Computed values

PBEsol on HSE06 geometries gives a Ni atom occupying a La lattice site (Ni_La) in A-type La2O3 (q = -1, S = 1, approx. C3v) a total net spin on lanthanum atoms of 0.02 electrons, a total net spin on nickel atoms of 1.56 electrons and a total net spin on oxygen atoms of 0.41 electrons.
DD-PBE0 on HSE06 geometries predicts that a Sc–La defect pair (Sc_Zr–La_Zr) in m-ZrO2 (-1 charge state, S = 1/2, symmetry close to C1) (remark: this charge is never the stable one) has a total net spin on lanthanum atoms of 0.02 electrons, a total net spin on oxygen atoms of 1.01 electrons, a total net spin on scandium atoms of -0.01 electrons and a total net spin on zirconium atoms of -0.02 electrons.